First-principles data

rutile MgF₂, Mg-site Cu (CuMg)
functional: DD-RSH-CAM
remark: this charge state isn't settled
distance from the Cu atom to its nearest neighbour, F (charge +1): 1.86 Å
displacement of the Cu atom from the lattice site (charge +1): 0.00 Å
distance from the Cu atom to its nearest neighbour, F (charge 0): 1.93 Å
displacement of the Cu atom from the lattice site (charge 0): 0.00 Å
distance from the Cu atom to its nearest neighbour, F (charge -1): 2.14 Å
displacement of the Cu atom from the lattice site (charge -1): 0.01 Å

gas-phase reaction Si5H12 → Si(SiH3)3 + SiH3
functional: PBE0-D3(BJ)
bond dissociation enthalpy at 298 K: 298.6 kJ/mol
reaction entropy at 298 K and 1 bar: 176 J/(mol K)

diamond cubic Si (Fd-3m), As on Si's site next to interstitial Si, charge +1, C1 but nearly Cs symmetry
functional: DFT-r2SCAN
remark: the structure may be metastable in r2SCAN; further local modes may be missing
bond length Si-Si (the shortest at the defect, 64-site cell, one k-point): 2.300 Å
net spin moment: 0 μB

amorphous In-Ga-Zn oxide (In:Ga:Zn = 1:3:2), Ga atom (bonded to 4 O; 2.82 Å from the defect) at interstitial H (charge -1; as a hydroxyl; nearest metals Zn at 2.5 Å, In at 2.7 Å, Ga at 2.8 Å, In at 2.8 Å and In at 3.0 Å)
functional: HSE06 on r2SCAN geometries
remark: such values missed their lab check; a learned potential made the glass; metals trap two of the electrons, and in HSE06 such forms are almost never as stable as charge +1; includes a lasting rearrangement of the glass; the sign means little, as η is near 1
quadrupole coupling C_Q of ⁷¹Ga: -14.1 MHz

amorphous HfO₂ with 6.7 OH per 100 Å² of surface, tetrakis(dimethylamido)hafnium adsorbed on a full inhibitor layer of pivalic acid (bound by tBuCOOH + OH* → C5H9O2* + H2O; 3.3 per nm²), less one molecule per cell,, lateral cell area 1.19 nm², under 10 Pa of gas
functional: transition-state theory on rev-vdW-DF2//r2SCAN+rVV10
remark: not checked against measurements; one patch of a glass that a learned potential made; with estimated vibrations
log10 of the equilibrium fractional coverage by the intact molecule, ignoring reactions (250 °C): -8.1

aqueous cleavage of the B-O bond of [B(OH)3-OSiH3]⁻ (a cluster model of borosilicate glass) by water, 3 further explicit waters, in pure water, dissociative path
functional: LC-ωPBE-D3(BJ)/SMD//B3LYP-D4
remark: this method missed its lab check
Gibbs energy of the reactant complex relative to the separated reactants (25 °C): 7.1 kJ/mol
Gibbs energy of the first transition state relative to the separated reactants (B-O breaks, 25 °C): 44.8 kJ/mol
Gibbs energy of the intermediate relative to the separated reactants (with the bond broken and nothing in its place, 25 °C): 11.7 kJ/mol
Gibbs energy of the second transition state relative to the separated reactants (B-O forms, 25 °C): 46.1 kJ/mol
Gibbs energy of the product complex relative to the separated reactants (25 °C): 16.0 kJ/mol

free-standing monolayer h-BN with a four-atom hole (one N and its three neighbours) whose 6 rim atoms each carry one H, plus one adsorbed Na atom
functional: RPBE on r2SCAN+rVV10 geometries
remark: the same calculation in r2SCAN+rVV10 missed its lab check
binding energy (at its deepest site, against the free atom, positive if bound): -0.02 eV
energy relative to the free atom (at the transition state for passing through): 1.28 eV
energy relative to an adatom on the pristine sheet (at its deepest site): 0.00 eV
energy relative to an adatom on the pristine sheet (at the transition state for passing through): 1.25 eV

gaseous PHEt, name: ethylhydridophosphorus
functional: ωB97M-V//ωB97X-D3(BJ)
remark: not checked against measurements
vertical ionization energy: 8.57 eV
adiabatic ionization energy (the cation is rearranged): 7.81 eV
vertical electron affinity: 0.86 eV
adiabatic electron affinity: 0.98 eV
anion vertical detachment energy: 0.99 eV

protonation of adsorbed acac by CH₃CH₂OH* to form Hacac* and CH₃CH₂O* on Ir(111), Hacac: acetylacetone (enol), acac: acetylacetonate
functional: r2SCAN+rVV10//rev-vdW-DF2
remark: not checked against measurements
reaction energy (each species adsorbed separately): 0.14 eV

aluminum-doped tetragonal Hf₀.₇₅Zr₀.₂₅O₂ (space group P42/nmc) with Al on 12.5% of its cation sites and compensating vacancies on 3.12% of its O sites, fully relaxed, single Hf₂₁Zr₇Al₄O₆₂ SQS
functional: DFT-PBEsol
remark: not checked against measurements; the tetragonal cell is distorted, and is tetragonal only on average
mean optical permittivity: 4.97

near-interfacial Si DB (three back bonds to C) with added H in a stack of Al₂O₃ on (0001)-face 4H-SiC, 0.9 Å deep in 4H-SiC, interface 1, Si-face (0001) 4H-SiC/Al₂O₃
functional: DFT-r2SCAN
remark: one site in one model; shallow levels aren't counted; a lower structure may be missing
stable charge across the gap of 4H-SiC: 0.00 e

CH₃CH(CH₃)NCCHNC(CH)CH₃(ads) → CH₃CH(CH₃)NCCHNC(C)CH₃(ads) + H(ads) on CoAl(110) with mixed Al/Co termination
functional: harmonic transition-state theory on r2SCAN+rVV10//rev-vdW-DF2
remark: the same calculation in rev-vdW-DF2 missed its lab check on barriers; the slab's lower magnetic state isn't used
log10 of the backward rate constant in s⁻¹ (300 °C, per site at unit coverages): 5.4

elementary step CH₃NCH₂* + * → CH₃NCH* + H* on Mo(111)
functional: harmonic transition-state theory on rev-vdW-DF2
remark: this method missed its lab check on barriers
log10 of the forward rate constant in s⁻¹ (200 °C): 9.1
log10 of the forward rate constant in s⁻¹ (300 °C): 9.9
log10 of the forward rate constant in s⁻¹ (400 °C): 10.4
log10 of the backward rate constant in s⁻¹ (300 °C, per site at unit coverages): 6.8
log10 of the reaction probability per collision from the gas (300 °C): 0.0

fcc-Al(111)/melt-quenched-TiN/fcc-Al(111) stack with a barrier of about 10 Å, mean of 3 small samples, listed from the bottom up, close-packed rows parallel, the two leads aligned
functional: r2SCAN + Landauer transport
remark: this method missed its lab check on sharp joins of pure metals; a learned potential made the glass; the film has reacted with the leads
specific resistance: 3.64 fΩ m²

N_O defect in melt-quenched amorphous InGaZnO₄ (quench rate: 270 K/ps), O site coordinated by one Ga (1.90 Å), two Zn (1.98, 2.05 Å) and one In (2.19 Å) in the pristine host
functional: DFT-r2SCAN
remark: a learned potential made the glass; not checked against measurements, and a related check on crystals missed; a single hole may be bound too weakly; one site in one model
effective correlation energy U: 0.29 eV

the reaction Al(CH2CHCH2)Cl* → Al(CH2CHCH2)* + Cl* on Al/Rh-terminated RhAl(110)
functional: harmonic transition-state theory on RPBE//rev-vdW-DF2
log10 of the forward rate constant in s⁻¹ (200 °C): 8.2
log10 of the forward rate constant in s⁻¹ (300 °C): 9.1
log10 of the forward rate constant in s⁻¹ (400 °C): 9.7
log10 of the backward rate constant in s⁻¹ (300 °C, per site at unit coverages): 12.2

surface reaction SiCl₃N(C(CH₃)(NCH₃))(CH₃)(ads) → SiCl₂N(C(CH₃)(NCH₃))(CH₃)(ads) + Cl(ads) on RuSi(110) (CsCl structure type, Ru/Si termination)
functional: rev-vdW-DF2
Si-Cl distance in the transition state (breaking bond): 2.18 Å
magnitude of the transition state's imaginary frequency (rigid slab): 126 cm-1
net Bader charge on the adsorbate in the transition state: -0.19 e
zero-point correction to the forward barrier: -0.01 eV

rupture by HF in an aqueous medium of the silicon-silicon bond in the SiH₂(OH)-Si(SiH₃)₂GeH₃ cluster used to model SiGe, 3 additional explicit water molecules, 1 M etchant, associative pathway, not the lowest path found
functional: LC-ωPBE-D3(BJ)/SMD//B3LYP-D4
remark: this method missed its lab check
Gibbs energy barrier at 25 °C (largest rise from the reactants or any minimum reached first): 85.3 kJ/mol

atomic N adsorbed on 4H-SiC(0001), with one H on each top Si atom, coverage 1.02 per nm², reacted: NH (with H from the surface, on Si)
functional: ωB97M-V//r2SCAN+rVV10
remark: not checked against measurements; other products may be lower
reactive adsorption energy from the gas (negative if exothermic): -3.62 eV

amorphous SiO₂ with 1.4 free OH groups per square nanometre, ligand transfer O* + PCl3 → O-PCl2* + Cl*, which hands Cl to a top Si atom (originally bonded to 4 O), surface area of 1.45 nm² per cell
functional: transition-state theory on RPBE//r2SCAN+rVV10
remark: not checked against measurements; one patch of a glass that a learned potential made; the site is in a strained three-membered ring; the surface is metastable, as it has a lower form
log10 of the rate of crossing the barrier in s⁻¹ (from the gas at 1 Torr, per free site, 150 °C): -24.5
log10 of the rate of crossing the barrier in s⁻¹ (from the gas at 1 Torr, per free site, 250 °C): -19.7
log10 of the rate of crossing the barrier in s⁻¹ (from the gas at 1 Torr, per free site, 350 °C): -16.4

OH-terminated a-WO₃ (4.1 OH/nm²) as a model for tungsten native oxide, reaction aniline → C6H7N(H)* (in which the surface's O-H bond parts, with what it took from the surface in brackets), lateral cell area 1.46 nm², under 10 Pa of gas
functional: transition-state theory on optB88-vdW//r2SCAN+rVV10
remark: r2SCAN+rVV10 missed its lab check on sticking probabilities; no saddle was found; one patch of a glass that a learned potential made
log10 of the forward rate per site in s⁻¹, ignoring the reverse reaction (250 °C): 4.4

gas-phase dissociative electron attachment e⁻ + BMe2I → BMeI⁻ + CH3
functional: B2GP-PLYP-D3(BJ)//ωB97X-D3(BJ)
remark: not checked against measurements
thermochemical threshold energy at 0 K: 3.44 eV

NH₂/NH-terminated amorphous Si₃N₄ (4.3 NH₂/nm², 4.3 NH/nm²), reaction iPrOH → OiPr* + H* (by O-H scission, opening one of the surface's Si-N bonds; iPrOH = isopropanol), lateral cell area 1.16 nm², under 10 Pa of gas
functional: transition-state theory on optB88-vdW//r2SCAN+rVV10
remark: r2SCAN+rVV10 missed its lab check on sticking probabilities; its edge-sharing tetrahedra may be unusually reactive; one patch of a glass that a learned potential made; the product can fall back, so it assumes a further step that takes 1 s; the slab has a lower form
log10 of the net rate per site in s⁻¹, ignoring competing reactions (150 °C): -5.3
log10 of the net rate per site in s⁻¹, ignoring competing reactions (250 °C): -4.5
log10 of the net rate per site in s⁻¹, ignoring competing reactions (350 °C): -4.4
log10 of the net rate per site in s⁻¹, ignoring competing reactions (450 °C): -5.4

electron-impact ion-pair formation from gas-phase TaFCl₃ giving TaCl₃⁺ and F⁻
functional: PBE0-D3(BJ)//ωB97X-D3(BJ)
remark: not checked against measurements
thermochemical threshold energy at 0 K: 10.12 eV

NiSi (Pnma), Ru migration by the interstitial mechanism, axes b < a < c
functional: PBEsol on r2SCAN geometries
remark: not checked against measurements
migration barrier (along [010]): 2.93 eV
upper bound on the migration barrier (within the (001) plane): 3.48 eV
upper bound on the migration barrier (in all three dimensions): 3.48 eV
solution energy at the highest saddle (against bulk Ru): 3.71 eV
energy of the true interstitial above the lowest form, where it takes a host atom's site: 2.10 eV
migration barrier as a true interstitial, never resting on a host atom's site: 1.69 eV

o-ZrO₂ (Pca2₁, polar) with 1.56% of O sites vacant and uncompensated, (001) film, biaxial misfit strain +2%, Zr₃₂O₆₃ computational cell, one domain, axis 1 longest, P defined relative to fluorite and pointing along axis 3
functional: DFT (LDA)
remark: not checked against measurements
elastic constant C11: 319 GPa
elastic constant C22: 363 GPa
elastic constant C33: 313 GPa
elastic constant C23: 109 GPa
elastic constant C13: 95 GPa
elastic constant C12: 111 GPa

CCCHCHC(C)CC adsorbed on Ru(10-15)
functional: r2SCAN+rVV10//rev-vdW-DF2
remark: the same calculation in rev-vdW-DF2 missed its lab check
formation energy (against CH4(g) and H2(g)): 9.31 eV

non-crystalline In–Ga–Zn oxide with [In]:[Ga]:[Zn] = 2:1:1, O atom (bonded to 1 In and 2 Ga at 1.85 to 2.24 Å), sample 2, generated by quenching, no defect introduced
functional: LAK on r2SCAN geometries
remark: such values missed their lab check; a learned potential made the glass
quadrupole coupling C_Q of ¹⁷O: 4.18 MHz

wurtzite CdSe (P63mc), Y on Cd's site, with the pure elements as reservoirs
functional: r2SCAN+rVV10 with HSE06 band edges
remark: not checked against measurements
formation energy with Fermi level in mid gap: -3.02 eV
most stable charge with Fermi level in mid gap: 1 e

Ge(100) (2×1) reconstructed surface with every dimer atom capped by one H, BCl3 adsorbed, lateral cell area 1.28 nm², under 10 Pa of gas
functional: transition-state theory on HSE06-D3(BJ)//r2SCAN+rVV10
remark: not checked against measurements
log10 of the equilibrium fractional coverage by the intact molecule, ignoring reactions (250 °C): -8.9

the gas-phase dissociative electron attachment e⁻ + InMeF → InMe + F⁻
functional: B2GP-PLYP-D3(BJ)//ωB97X-D3(BJ)
remark: not checked against measurements
thermochemical threshold energy at 0 K: 0.24 eV

one added water molecule (whole or as two hydroxyls) in amorphous In-Zn oxide (In:Zn = 1:3), at a site beside a void where it rests at charge 0 as two hydroxyls, with O bonded to Zn at 2.00 Å, Zn at 2.20 Å, In at 2.30 Å, and O bonded to Zn at 2.04 Å, Zn at 2.15 Å, Zn at 2.19 Å, Fermi level at the conduction band minimum, against water vapour
functional: DD-PBE0
remark: a learned potential made the glass; not checked against measurements, and a related check on crystals missed; without dispersion; one site in one model
formation energy (charge 0): -0.84 eV